| Crystal | Space group | System | Theory | Remark | Formation enthalpy [eV per atom] |
|---|---|---|---|---|---|
| triclinic Sc4AsTeSe3 | P1, No. 1 | ordered P1 structure | PBEsol | - | -1.5 |
| orthorhombic Sr2HgPAs | Cmc21, No. 36 | - | mBEEF | - | -1.0 |
| NbPt | R-3m | - | vdW-DF-cx | doubtful: it includes the strain energy of another functional's geometry | -0.4 |
| tetragonal Mn3Ir | I4/mmm, No. 139 | - | vdW-DF2 | doubtful: it includes the strain energy of another functional's geometry | 0.1 |
| trigonal Co3Zn2Si | P-3m1, No. 164 | - | optPBE-vdW | - | -0.2 |
| monoclinic Si2GeC3 | Cm, No. 8 | Cm-ordered, unlike-pair fraction 50% | PET-OMat-S (machine-learned potential) | - | 0.0 |
| trigonal Sr2CdZnO2S2 | P3m1, No. 156 | - | LDA | - | -2.0 |
| tetragonal HfZnGa2 | P4/mmm, No. 123 | - | HSE06 | - | -0.4 |